Computed values

With harmonic transition-state theory on optB88-vdW//rev-vdW-DF2, we obtain for the reaction AlH2Cl* → AlH2* + Cl* on Al/Ni-terminated NiAl(110) (remark: the same calculation in rev-vdW-DF2 missed its lab check on barriers; no saddle was found on the path) a log10 of the forward rate constant in s⁻¹ (200 °C) of 8.0, a log10 of the forward rate constant in s⁻¹ (300 °C) of 9.0, a log10 of the forward rate constant in s⁻¹ (400 °C) of 9.8, a log10 of the backward rate constant in s⁻¹ (300 °C, per site at unit coverages) of 13.1 and a log10 of the reaction probability per collision from the gas (300 °C) of 0.0.
Calculations on the reaction CH2CHCHC* + O* → CHCHCHC* + OH* on Ru(10-11) with harmonic transition-state theory on r2SCAN+rVV10//rev-vdW-DF2 (remark: the same calculation in rev-vdW-DF2 missed its lab check on barriers; a lower path, on which other bonds change too, may exist) yield a log10 of the forward rate constant in s⁻¹ (200 °C, per site at unit coverages) of -3.1, a log10 of the forward rate constant in s⁻¹ (300 °C, per site at unit coverages) of -0.3, a log10 of the forward rate constant in s⁻¹ (400 °C, per site at unit coverages) of 1.7 and a log10 of the backward rate constant in s⁻¹ (300 °C, per site at unit coverages) of 0.1.